With r²SCAN, we obtain for an ordered alloy with Ni on 1 of 16 Ru sites in Ru (P63/mmc) (neutral Ru15Ni cell of symmetry P-6m2, in tension along [0001], other stresses relaxed) (remark: run without spin, though a magnetic state lies lower at the highest stress) a length of the most stretched Ru–Ru bond at 0% tensile strain of 2.630 Å, a length of the most stretched Ru–Ru bond at 1% tensile strain of 2.643 Å, a length of the most stretched Ru–Ru bond at 2.5% tensile strain of 2.665 Å, a length of the most stretched Ru–Ru bond at 5% tensile strain of 2.703 Å, a length of the most stretched Ru–Ru bond at 7.5% tensile strain of 2.745 Å and a length of the most stretched Ru–Ru bond at 8.8% tensile strain of 2.800 Å.